Simulation summary

DFT-PBEsol predicts that InGa2B2Sb5 in R3m has an electronic DOS in a window of about ±0.2 eV centered on the Fermi energy of 0.119 states/eV per atom.

MACE-MPA-0+D3(BJ) (machine-learned potential) gives AuCa2ClO2 in R-3m, rhombohedral an E_f of -2.31 eV per atom.

HSE06+BSE gives F6HfInNa in P312, trigonal a binding energy of the first direct exciton of 1.142 eV, a lowest optically allowed excitonic transition energy of 4.413 eV and an index of refraction at 589 nm (excitons included) of 1.754.

DFT-PBEsol gives Mg3SnSi2O8 in C2/m (+2% biaxial strain in the (100) plane, other dimensions held) a calculated E_g^dir of 2.668 eV.

DFT-HSE06 predicts that Fe6In2Pb3Sn in Imm2, orthorhombic (under 6 GPa) (remark: not the ground state) has a calculated band gap E_g of 0.00 eV.

DFT-HSE06 gives HfIn2Pt12Zr in I4/mmm, tetragonal (under biaxial strain of +1.5% in the (110) plane) an electronic DOS in a window of about ±0.4 eV centered on the Fermi energy of 0.398 states/eV per atom, a strain energy per atom of 5.388 meV per atom and an average in-plane normal stress (+ tensile, − compressive) of 3.244 GPa.

DFT-PBEsol gives V5Ru3 in P4/mmm (+0.75% biaxial strain in the (001) plane) an average volume per atom of 13.1 A^3/atom.

DFT-r2SCAN gives NNi2 in Pbcn, orthorhombic (at the lattice parameters of Mn2N) a mean nearest-neighbour distance of 1.891 Å and an average Ni-site bond length (3 nearest neighbors) of 1.954 Å.